We ran r²SCAN on orthorhombic PbTi₂O₅(100) [Pmmn, No. 59] (slab thickness = 5.6 Å) and found that its CBM depth below vacuum is 2.57 eV.

When rhombohedral Fe₃Ga₂(112̄0) [R3̄m, No. 166] (slab thickness = 6.1 Å) is calculated with r²SCAN, the total magnetic moment per atom is 1.57 μ_B/atom.

When trigonal Ba₃FeSn₂O₉ [P3̄m1, No. 164] is calculated with MS-PBEl, the D(E) averaged from about 0.4 eV below to about 0.4 eV above EF is 0.094 states/eV per atom, the electron spin polarization in an energy window around EF is 96.66 % and the highest spin magnetic moment among all atomic sites is 3.432 Bohr magnetons.

We ran HSE06+BSE on Cd2Nb2O7 [C2/m] and found that its binding energy of the first direct exciton is 0.734 eV, its energy of the first bright exciton is 3.972 eV, its E_onset (α = 10 μm⁻¹) is 3.953 eV, its spectral reflectance at 589 nm is 13.45 % and its index of refraction n for 589 nm light is 2.158.